Task: estimate the r²SCAN on HSE06 geometries result for a Ga–Ti defect pair (GaZr–TiZr) in monoclinic zirconium oxide (charge 0, spin 1/2, about C1 symmetry, nucleus: O with 3 Zr at 2.05 to 2.15 Å, 2.66 Å from the atom with the most spin) (remark: a lower, rearranged state exists).
Answer: quadrupole coupling eQVzz/h of ¹⁷O -0.78 MHz and net spin on the atom (in its Voronoi cell) 0.026 electrons

Task: estimate the r²SCAN on HSE06 geometries result for an O–O defect pair (O<sub>i</sub>–O<sub>i</sub>) in hexagonal lanthanum(III) oxide [P-3m1] (charge -1, spin 1/2, about C1 symmetry, nucleus: O with 4 La at 2.34 to 2.42 Å and 1 O at 2.49 Å, 2.49 Å from the atom with the most spin) (remark: this charge is never the stable one).
Answer: quadrupole coupling eQVzz/h of ¹⁷O -0.66 MHz and net spin on the atom (in its Voronoi cell) 0.106 electrons

Task: estimate the r²SCAN on HSE06 geometries result for a Zr–O defect pair (Zr<sub>Si</sub>–O<sub>i</sub>) in α-quartz silicon dioxide [P3<sub>2</sub>21] (charge -1, spin 1/2, about C1 symmetry, nucleus: O with 2 Si at 1.59 to 1.62 Å, 2.57 Å from the atom with the most spin).
Answer: quadrupole coupling eQVzz/h of ¹⁷O -5.32 MHz and net spin on the atom (in its Voronoi cell) 0.021 electrons

Q: What does PBEsol on HSE06 geometries give for a Si–H defect pair (Si<sub>Hf</sub>–H<sub>i</sub>) in tetragonal hafnium orthosilicate (HfSiO<sub>4</sub>) [I4<sub>1</sub>/amd] (charge 0, spin 1/2, about C1 symmetry, nucleus: O with 1 Si at 1.61 Å and 1 Hf at 2.15 Å, 2.54 Å from the atom with the most spin) (remark: this charge is never the stable one; the sign means little, as η is near 1)?
A: The quadrupole coupling eQVzz/h of ¹⁷O is -2.14 MHz.